Computed values

| formula | space group | case | method | remark | result | experiment |
|---|---|---|---|---|---|---|
| B4PAs2Sb | Pmm2 | -0.5% biaxial strain in the (100) plane | ωB97X | - | computed band gap 5.83 eV | - |
| strontium manganese fluoride SrMnF6 | R-3m | - | GGA-PBEsol | - | elastic modulus C44 26.98 GPa; largest local magnetic moment (spin contribution) 2.478 μ_B; Voigt-Reuss-Hill Poisson ratio ν_VRH 0.342; polycrystalline longitudinal sound velocity 4.603 km s⁻¹; shear sound speed (polycrystalline) 2.256 km s⁻¹; Debye temperature ΘD from the average sound velocity 326.6 K | - |
| strontium calcium nickel silicide Sr2CaNi3Si6 | C2/m | - | rVV10 | - | density of states within about 0.4 eV of the Fermi energy 0.355 states/eV per atom | - |
| Au5Sn | R32 | +1.5% uniaxial strain along [0001], other dimensions held | r²SCAN | - | computed band gap 0.00 eV | unstrained Au5Sn (R32): band gap 0 eV (a metal, no gap) |
| In2Al3As3Bi2 | Imm2 | - | GGA-PBEsol | - | density of states within about 0.2 eV of the Fermi energy 0.079 states/eV per atom; Voigt–Reuss–Hill shear modulus 23.29 GPa; Young's modulus E in the Hill approximation 60.93 GPa; Voigt-Reuss-Hill Poisson ratio ν_VRH 0.308; polycrystalline longitudinal sound velocity 3.877 km s⁻¹; shear sound speed (polycrystalline) 2.041 km s⁻¹ | - |
| K4NiP2S8 | P-1 | - | HISS+SOC | - | computed direct gap Eg,dir 3.684 eV | - |
| TiCoCuAl | Pmmm | - | EAM (force field) | doubtful: it relaxed to a cell whose proportions differ from the given one's by over 8% | lowest zone-center optical phonon frequency (negative if imaginary) -68.24 cm^-1 | - |
| ZrAs2O6F2 | P-3m1 | - | AK13 | doubtful | me* 0.96 m_0 | - |
| NaLi2AcP2 | P-3m1 | -1.5% biaxial strain in the (0001) plane | r²SCAN | - | out-of-plane strain ε⊥ for the (0001) orientation 0.785 % | - |
| KAcSeTe | R3m | - | GGA-PBEsol | - | elastic modulus C33 36.64 GPa; elastic modulus C44 16.73 GPa; Voigt-Reuss-Hill Poisson ratio ν_VRH 0.255; polycrystalline longitudinal sound velocity 3.038 km s⁻¹; shear sound speed (polycrystalline) 1.744 km s⁻¹; Debye temperature ΘD from the average sound velocity 173.6 K | - |
| InAl4P3As2 | Imm2 | -1.2% biaxial strain in the (001) plane | SevenNet-l3i5 (machine-learned potential) | without LO-TO splitting | highest phonon wavenumber at q = 0 (without LO–TO splitting) 425 cm^-1 | - |
| SrLaRu intermetallic | Cmcm | - | GGA-PBEsol | - | E_f 0.00 eV atom⁻¹ | - |